DFT results

amorphous 2:1:3 indium-gallium-zinc oxide, O atom (bonded to 2 In and 1 Ga at 1.85 to 2.15 Å), defect-free, quenched sample 3 / r²SCAN with semicore states (remark: such values missed their lab check; a learned potential made the glass) / C_Q(¹⁷O): 4.20 MHz
amorphous InGaO_x (In/Ga = 2/1), O atom (bonded to 3 In and 1 Ga; 2.34 Å from the defect) at an O vacancy (charge 0; the missing O was bonded to 2 In and 2 Ga; nearest metals In at 1.8 Å, Ga at 1.8 Å, In at 2.1 Å, Ga at 2.3 Å and Ga at 3.7 Å) / r2SCAN (remark: such values missed their lab check; a learned potential made the glass) / C_Q(¹⁷O): 3.81 MHz / quadrupolar asymmetry: 0.62
amorphous 1:4:1 indium-gallium-zinc oxide, O atom (neighbours In at 2.08 Å (which has 5 O), In at 2.12 Å (5 O), In at 2.12 Å (6 O); 2.32 Å from the defect) at an O vacancy (charge +2; the missing O was bonded to 3 In and 1 Ga; nearest metals In at 2.4 Å, In at 2.5 Å, In at 2.5 Å, Ga at 2.5 Å and Ga at 3.2 Å) / LAK on r²SCAN geometries (remark: such values missed their lab check; a learned potential made the glass; includes a lasting rearrangement of the glass) / C_Q(¹⁷O): 4.52 MHz / quadrupolar asymmetry: 0.64
amorphous GaZnO_x (Ga/Zn = 5/1), O atom (bonded to 3 Ga; to 4 Ga without the defect; 3.84 Å from the defect) at interstitial H (charge +1; as a hydroxyl; nearest metals Ga at 2.4 Å, Ga at 2.4 Å, Ga at 2.4 Å, Ga at 2.5 Å and Ga at 2.9 Å) / HSE06 on r²SCAN geometries (remark: such values missed their lab check; a learned potential made the glass) / C_Q(¹⁷O): 4.22 MHz